Calculated properties

compound	symmetry	system	functional	first inflection point of the O K-edge with a full core hole [eV]	energy of the first absorption maximum at the oxygen K edge in the full-core-hole (FCH) approximation [eV]	σ_abs at the first O K-edge XAS peak (FCH) [Mb]	energy of the strongest O K-edge peak (full core hole) [eV]
ZnMoO₄	P2/c, No. 13	element: O, hole: whole	r2SCAN, with a whole hole	530.2	530.7	1.071	530.7
HoAsO₄	I4₁/amd, No. 141	element: O, hole: whole	r2SCAN, with a whole hole	532.4	532.8	1.189	537.0
perovskite YScO₃	-	element: O, hole: whole	r2SCAN, with a whole hole	532.0	532.7	1.019	535.6
RbCuO2	Cmcm	element: O, hole: whole	r2SCAN, with a whole hole	528.6	529.1	1.112	529.1